DFT results

an isolated Se⁰–Re⁰ atom pair (lowest electronic state found, head-on collision, vs. center-of-mass energy) was studied in scalar-relativistic PBE0 (remark: not checked against measurements; lacks spin-orbit coupling, which matters here), where its apsis of the collision at 1 eV equals 1.800 Å, its apsis of the collision at 3 eV equals 1.733 Å, its apsis of the collision at 10 eV equals 1.593 Å, its apsis of the collision at 30 eV equals 1.403 Å, its apsis of the collision at 100 eV equals 1.151 Å and its apsis of the collision at 300 eV equals 0.912 Å.

Within rev-vdW-DF2//r2SCAN+rVV10, the reaction MoCl5 → MoCl4* + Cl* at a full inhibitor layer of methanethiol (bound by MeSH → CH3S* + ½ H2; 6.2 per nm²), less one molecule per cell, on bare TiN(100) (1.78 nm² cell) (remark: not checked against measurements; other bonds change too) is found to have a reaction energy to the adsorbed products, relative to the separated reactants of -1.79 eV.

Within HSE06 on r2SCAN+rVV10 geometries, polar orthorhombic (Pca21) ZrO2 with Mo on 12.5% of the cation sites and compensating vacancies on 6.25% of the cation sites (stress-free, one quasi-random Zr26Mo4O64 cell, uniform polarization reversal through the tetragonal structure) (remark: not checked against measurements; the tetragonal structure is distorted) is found to have a polarization reversal barrier of 96.2 meV per formula unit.

the conversion of [Si(OH)4] to [Si(C3H5O3)(OH)3] in water with uptake of C3H6O3 and release of H2O (ligand, in any protonation state: L-lactate) was studied in PBE0-D3(BJ)/SMD//B3LYP-D4 with 12 explicit outer waters (remark: not checked against measurements, and ωB97M-V/SMD's mean absolute error on binding constants is 1.8 log units), where its base-10 logarithm of the equilibrium constant at 25 °C equals -1.6.

Within B2GP-PLYP-D3(BJ)//ωB97X-D3(BJ), the gas-phase dissociative ionization e⁻ + SiCl2(NCO) → SiCl(NCO) + Cl⁺ + 2 e⁻ (remark: not checked against measurements) is found to have a 0 K thermochemical threshold energy of 15.77 eV.

The reaction Si-C + NH3 → Si-NH2 + H-C of one molecule with one Si-C bond in a-SiCN:H (21 at.% H, Si46N32C26H28) (at one 1.92 Å bond picked for a low transition state, with the attacked Si bonded to 1 H, 1 N and 2 C, and the leaving C to 1 H and 3 Si at angles of 97°, 112° and 133° to the bond, with the molecule beside it, before it reacts) was studied in r2SCAN+rVV10 (remark: the glass is a bond-switching model), where its separation between the Si under attack and the departing C equals 1.95 Å, its Si–N distance (attacked atom to the molecule's N) equals 2.00 Å, its N(molecule)–H(transferred) distance equals 1.03 Å and its interatomic distance between the departing C and the migrating H equals 2.90 Å.

Within r2SCAN+rVV10 on r2SCAN geometries, an extra Ga atom in hydrogenated amorphous carbon (a-C:H) with 36% H (mean over cells' lowest sites) (remark: not checked against measurements; the glass is a bond-switching model; charge or spin leaves the guest in some cells) is found to have an ε(+/0) − E_v of 0.49 eV.

Within RPBE//rev-vdW-DF2, the reaction AlH(MeCp)* → AlH* + (MeCp)* on Al/Sc-terminated Al3Sc(111) (remark: this method puts whole depositions too far uphill) is found to have an energy of reaction with all species adsorbed separately of 0.00 eV.

polar orthorhombic (Pca21) ZrO2 with Sc on 3.12% of the cation sites and Ta on 3.12% of the cation sites (stress-free, one quasi-random Zr30ScTaO64 cell, uniform polarization reversal through the tetragonal structure) was studied in LDA (remark: not checked against measurements), where its polarization reversal barrier equals 40.4 meV per formula unit, its energy of the switched state relative to the initial state, with the dopant sites unchanged equals 0.0 meV per formula unit and its spontaneous polarization P_s (half the switched charge along c) equals 56.5 μC/cm2.

The nearest metal to an H on metal at an O vacancy holding one H (charge -1; with two electrons trapped on metals) in In-Ga-O in the amorphous phase (In:Ga at. ratio 3:1) was studied in HSE06 on r2SCAN geometries (remark: such values missed their lab check; a learned potential made the glass; most sites may ionize in a larger cell; some sites include a lasting rearrangement of the glass; most sites are probably less stable than at charge +1), where its arithmetic mean of the unsigned ⁷¹Ga quadrupole couplings C_Q (eQV_zz/h) at 5 such gallium sites equals 16.9 MHz, its smallest magnitude of the ⁷¹Ga quadrupole coupling constant C_Q over 5 sites where the metal is Ga equals 11.2 MHz, its maximum absolute ⁷¹Ga quadrupolar coupling constant C_Q among 5 sites where that atom is Ga equals 23.6 MHz and its 1σ scatter in the magnitude of C_Q(⁷¹Ga) over 5 sites occupied by Ga equals 4.5 MHz.

an isolated slab with 8 metal-atom layers built from bulk P42/nmc HfO2 in the (100) orientation (orientation given for a 3.6 × 3.6 × 5.2 Å bulk cell, 1×2 slab cell, adsorbate-free) was studied in r2SCAN+rVV10 (remark: not checked against measurements; it may have no barrier to the lower form; only metastable; the k-mesh can miss a band edge), where its depth of the bulk conduction band minimum below the higher of the two surface vacuum levels equals 2.09 eV and its EA (bulk band edge, lower-vacuum-level surface) equals 1.62 eV.

Within PBEsol, rutile TiO2 ((111) film at -2% biaxial strain, space group Cm, the ideal rutile cell's axes a ≤ b) (remark: the same calculation in r2SCAN+rVV10 missed its lab check; functionals disagree on whether it's polar; the cell is polar, so this may be a frozen ferroelectric's response; its symmetry isn't settled; r2SCAN+rVV10 missed a lab check of how strain shifts anatase's soft mode; undoped rutile TiO2 comes out much too soft) is found to have a polar soft-mode frequency ω_SM along a of 61 1/cm, a soft-mode frequency (E ∥ b) of 61 1/cm, a frequency of the soft mode polarized along c of 61 1/cm, a ratio of the soft-mode dielectric strength to the ionic permittivity along a of 0.50, a soft-mode fraction of the ionic dielectric constant along b of 0.50 and a ratio of the soft-mode dielectric strength to the ionic permittivity along c of 0.54.

Within r2SCAN+rVV10, a free-standing (100) film of 5 cation layers cut from monoclinic (P21/c) ZrO2 (bare) (remark: not checked against measurements) is found to have a specific surface energy (mean of both faces) of 2.18 J m-2, a ΔE_tot w.r.t. the bulk P21/c phase of 752.5 meV per cation and an absolute value of the vacuum-level discontinuity across the film of 0.27 eV.

An N atom (bonded to 2 C) of intact adsorbed 1,2,4-triazole on Ru(0001) slab with H adatoms in threefold fcc sites at full monolayer coverage (adsorbate coverage of 0.99 per nm²) was studied in PBEsol ΔSCF on r2SCAN+rVV10 geometries (remark: not checked against measurements; a charge-transfer final state, so the main line may lie higher), where its core-level N 1s binding-energy shift (relative to N bonded to 2 C in gaseous triazole, after adding the adsorbate-free surface's work function) equals -0.99 eV.

Co on Si's site paired with one Si vacancy in CoSi2 (Fm-3m) was studied in r²SCAN (remark: not checked against measurements; its lowest form is 2 × Si vacancy plus Co interstitial; the vibrations may not be converged with the k-points; a lower path may exist), where its Vineyard attempt frequency equals 14 THz.

Within r2SCAN+rVV10, one Cu atom on free-standing monolayer 1T-ZrS2 with one S vacancy in the upper face (remark: not checked against measurements) is found to have a ΔE‡ for downward passage through the sheet, relative to the landing site on the upper face of 1.37 eV and a penetration barrier from below, relative to the landing site of 1.20 eV.

The reaction C2H2(g) → C2H2* (addition to dangling bonds; one C atom bonds to each site) at the two atoms of one dimer (bare Ge and bare Ge) on otherwise Cl-covered Si(001)-2×1 (2.36 nm² cell) was studied in transition-state theory on RPBE//r2SCAN+rVV10 (remark: r2SCAN+rVV10 missed its lab check on barriers), where its log10 of the gas-surface reaction rate in s⁻¹ per free site at a reactant gas pressure of 1 Torr and 400 °C equals 1.7, its log10 of the gas-surface reaction rate in s⁻¹ per free site at a reactant gas pressure of 1 Torr and 600 °C equals 2.0, its log10 of the gas-surface reaction rate in s⁻¹ per free site at a reactant gas pressure of 1 Torr and 800 °C equals 2.1 and its log10 of the gas-surface reaction rate in s⁻¹ per free site at a reactant gas pressure of 1 Torr and 1000 °C equals 2.3.

the reaction Mo(N(CH3)2)3(NH2)* → Mo(N(CH3)2)3(NH)* + H* on Mo/N-terminated β-Mo2N(001) was studied in rev-vdW-DF2, where its nitrogen-hydrogen distance in the activated complex (bond being broken) equals 1.39 Å, its transition-state imaginary-mode wavenumber with immobile slab atoms, sign dropped equals 1278 1/cm, its net Bader charge of the adsorbate at the transition state equals -0.88 e and its zero-point energy correction to the forward activation energy equals -0.20 eV.

A Si dangling bond (backed by three Si) (charge +1; 1.0 Å into the Si from the Si/SiO2 interface at the channel's upper face; nearest its centre are Si at 0.0 Å, Si at 2.3 Å and Si at 2.3 Å) in a stack of La-doped HfO2/SiO2 bilayer on the Si(001) substrate was studied in PBEsol on HSE06 geometries (remark: atoms' shifts narrowly missed their lab check; one small model of the interface), where its mean initial-state Si 2p core-electron binding energy shift (ΔCEBE) induced by the defect on 2 atoms lying 3.6 Å from its centre equals 0.16 eV, its Si 2p ΔBE due to the defect (initial state, single atom, r = 3.7 Å from the defect centre) equals 0.20 eV, its mean initial-state O 1s core-electron binding energy shift (ΔCEBE) induced by the defect on 2 atoms lying 3.7 Å from its centre equals 0.07 eV, its defect-induced Si 2p XPS binding energy shift in the initial-state approximation for the one atom of the lower-valued of 2 types located 3.9 Å from the center of the defect equals 0.05 eV, its defect-induced ΔE_B(Si 2p) (initial state, one atom 3.9 Å from the defect center, higher of 2 distinct values there) equals 0.18 eV and its Si 2p ΔBE due to the defect (initial state, single atom, r = 4.0 Å from the defect centre) equals 0.17 eV.

the reaction TiF2* + H* → TiF* + HF* on the Si/Ti-terminated Ti5Si3(0001) surface was studied in r2SCAN+rVV10//rev-vdW-DF2 (remark: this method puts whole depositions too far uphill; run without spin, with rev-vdW-DF2's change with spin added; the program warned about an electronic state), where its energy of reaction with all species adsorbed separately equals 3.29 eV.

Within r²SCAN, Ir (Fm-3m) (isotropic in-plane tensile strain, (110) orientation, out-of-plane lattice spacing optimized) (remark: past the first instability in r2SCAN) is found to have an out-of-plane strain at 8% biaxial strain of -3.4 %, an out-of-plane strain at 10% biaxial strain of -4.0 %, an out-of-plane strain at 12% biaxial strain of -4.7 %, an out-of-plane strain at 14% biaxial strain of -5.6 %, an out-of-plane strain at 16% biaxial strain of -6.5 % and an out-of-plane strain at 18% biaxial strain of -7.6 %.

Within ωB97M-V//ωB97X-D3(BJ), gaseous Cr(CO)4 (name: tetracarbonylchromium) is found to have a spin multiplicity of the lowest electronic state of 1.

C-site Zn (Zn_C) in 3C-SiC (F-43m) (net charge +4, off-centre Zn in the optimised geometry, akin to an interstitial with an adjacent vacancy, scattering by mobile carriers omitted) was studied in PBEsol (partly with r2SCAN force constants) + T-matrix and Boltzmann transport (remark: the same calculation in r2SCAN missed its lab check on dopants that give free carriers; the defect's scattering is probably a little low; may not be converged in the phonon mesh; from a small supercell, whose images affect the defect strongly), where its lattice thermal conductivity at room temperature for a defect concentration of 1 × 10¹⁷ cm⁻³ equals 479 W/mK, its lattice thermal conductivity (LTC) with 1 × 10^18 defects/cm^3 at room temperature equals 449 W/mK, its lattice thermal conductivity κ_l (300 K, 1e19 defects/cm³) equals 330 W/mK and its κ_L at room temperature with 1 × 10²⁰ defects/cm³ equals 153 W/mK.

the unimolecular decomposition of InCl3(AsH3)(g) to InCl2(AsH3)(g) and Cl(g) was studied in r2SCAN-D4//ωB97X-D3(BJ) (remark: not checked against measurements), where its bond dissociation energy at 0 K equals 3.81 eV.